DFT results

the decomposition of SiH₂CH₃* to CH₃* + SiH₂* on the Si-terminated (10-11) facet of hexagonal-phase MoSi₂ was studied in RPBE//rev-vdW-DF2 (remark: the barrier may be far too high, as the path may not begin at the reactant's lowest pose), where its activation barrier from the adsorbed reactant equals 0.90 eV.